DFT results

Within ωB97X-D3(BJ), the reactant complex of the gas-phase ligand exchange Ga(CH3)3 + Al(CH3)2Cl → Ga(CH3)2Cl + Al(CH3)3 (singlet) is found to have a length of the Ga–C bond that is cleaved in the reaction of 2.20 angstrom, a bond order (Mayer) of the Ga–C bond broken on going from reactants to products of 0.50, a length of the Al–Cl bond that is cleaved in the reaction of 2.13 angstrom, a bond order (Mayer) of the Al–Cl bond broken on going from reactants to products of 1.12, a distance between the Ga and Cl atoms that become bonded in the reaction of 3.81 angstrom and a gallium-chlorine bond order from Mayer analysis for the bond that the reaction forms of 0.00. gaseous GaEt2 was studied in PBE0-D3(BJ), where its coordination bond length Ga-C, central atom to ligand equals 2.000 angstrom, its q(Ga) of the central atom, IAO equals 0.54 e and its Bader charge of the central Ga atom equals 0.78 e. gaseous GaMe3(OMe2) (name: (dimethyl ether)trimethylgallium) was studied in ωB97X-D3(BJ), where its distance from central Ga to ligand C equals 1.986 angstrom, its internuclear separation R(Ga–O) equals 2.197 angstrom, its smallest ∠(C–Ga–C) equals 118 deg, its largest angle subtended at Ga by two C atoms equals 119 deg, its smallest C–Ga–O bond angle equals 97 deg and its largest C–Ga–O bond angle equals 98 deg. Within ωB97X-D3(BJ), gaseous GaMe2(NHtBu)⁺ (doublet, cation of: (tert-butylamido)dimethylgallium) is found to have a distance from central Ga to ligand C of 1.934 angstrom, an internuclear separation R(Ga–N) of 2.022 angstrom, a C–Ga–C valence angle of 144 deg and a C–Ga–N angle of 108 deg. the insertion reaction Ga(CH3)3 + SiF2 → Ga(SiF2CH3)(CH3)2 in the gas phase was studied in ωB97X-D3(BJ), where its distance between the Ga and C atoms of the reacting bond in the first reactant equals 1.97 angstrom, its Mayer bond order of the reacting Ga-C bond in the first reactant equals 1.03 and its first reactant's Hirshfeld charge on gallium equals 0.52 e. gaseous Ga(tBu)3 (name: tris(tert-butyl)gallium) was studied in ωB97X-D3(BJ), where its distance from central Ga to ligand C equals 2.009 angstrom and its C–Ga–C valence angle equals 120 deg. the transition state of the gas-phase ligand exchange Ga(CH3)3 + SiH3N(CH3)2 → Ga(N(CH3)2)(CH3)2 + SiH3CH3 (reaction path with 2S+1 = 1) was studied in ωB97X-D3(BJ), where its d(Ga–C) of the breaking bond equals 2.26 angstrom, its MBO of the breaking Ga–C bond equals 0.43, its d(Si–N) of the breaking bond equals 1.94 angstrom, its MBO of the breaking Si–N bond equals 0.65, its length of the developing gallium–nitrogen bond equals 1.97 angstrom and its Mayer bond order of the incipient Ga···N bond equals 0.59. Within PBE0-D3(BJ), gaseous [GaMe2(SH)]2 is found to have a coordination bond length Ga-C, central atom to ligand of 1.956 angstrom, a coordination bond length Ga-S, central atom to ligand of 2.420 angstrom, a q(Ga) of the central atom, IAO of 0.71 e, a Bader charge of the central Ga atom of 1.32 e and a r(M···M) between the two central atoms of 3.256 angstrom. Within ωB97X-D3(BJ), gaseous Ga(C5Me5) (name: (pentamethylcyclopentadienyl)gallium) is found to have a distance from central Ga to ligand C of 2.362 angstrom. gaseous GaMe2(Me-amd)⁺ (doublet, cation of: (N,N'-dimethylacetamidinato)dimethylgallium) was studied in ωB97X-D3(BJ), where its distance from central Ga to ligand C equals 1.942 angstrom, its distance from central Ga to ligand N equals 2.149 angstrom, its C–Ga–C valence angle equals 139 deg, its C–Ga–N angle equals 108 deg and its N–Ga–N valence angle equals 60 deg. gaseous GaMe2(StBu) was studied in PBE0-D3(BJ), where its coordination bond length Ga-C, central atom to ligand equals 1.959 angstrom, its coordination bond length Ga-S, central atom to ligand equals 2.196 angstrom, its q(Ga) of the central atom, IAO equals 0.76 e and its Bader charge of the central Ga atom equals 1.28 e. Within PBE0-D3(BJ), gaseous GaEt3(NCMe) (NCMe: acetonitrile) is found to have a coordination bond length Ga-C, central atom to ligand of 1.987 angstrom, a coordination bond length Ga-N, central atom to ligand of 2.229 angstrom, a q(Ga) of the central atom, IAO of 0.78 e and a Bader charge of the central Ga atom of 1.35 e. gaseous GaMe2(NCO) (name: (isocyanato)dimethylgallium) was studied in ωB97X-D3(BJ), where its distance from central Ga to ligand C equals 1.950 angstrom, its internuclear separation R(Ga–N) equals 1.865 angstrom, its C–Ga–C valence angle equals 133 deg, its smallest C–Ga–N bond angle equals 113 deg and its largest C–Ga–N bond angle equals 114 deg. gaseous GaMe2 (name: dimethylgallium) was studied in ωB97X-D3(BJ), where its distance from central Ga to ligand C equals 1.995 angstrom and its C–Ga–C valence angle equals 118 deg. Within PBE0-D3(BJ), gaseous GaMe2(Me-amd) (Me-amd: N,N'-dimethylacetamidinato) is found to have a coordination bond length Ga-C, central atom to ligand of 1.962 angstrom, a shortest Ga-N bond length (center to ligand) of 2.019 angstrom, a longest Ga–N coordination distance at the Ga center of 2.024 angstrom, a q(Ga) of the central atom, IAO of 0.92 e and a Bader charge of the central Ga atom of 1.48 e. Within PBE0-D3(BJ), gaseous GaMe3(PH3) is found to have a coordination bond length Ga-C, central atom to ligand of 1.980 angstrom, a coordination bond length Ga-P, central atom to ligand of 2.641 angstrom, a q(Ga) of the central atom, IAO of 0.74 e and a Bader charge of the central Ga atom of 1.29 e. gaseous GaMe(NH2)2 was studied in PBE0-D3(BJ) (remark: a structure keeps a stray imaginary mode), where its coordination bond length Ga-C, central atom to ligand equals 1.943 angstrom, its coordination bond length Ga-N, central atom to ligand equals 1.811 angstrom, its q(Ga) of the central atom, IAO equals 1.00 e and its Bader charge of the central Ga atom equals 1.56 e. gaseous GaMe2(NHtBu) was studied in PBE0-D3(BJ), where its coordination bond length Ga-C, central atom to ligand equals 1.956 angstrom, its coordination bond length Ga-N, central atom to ligand equals 1.821 angstrom, its q(Ga) of the central atom, IAO equals 0.89 e and its Bader charge of the central Ga atom equals 1.41 e.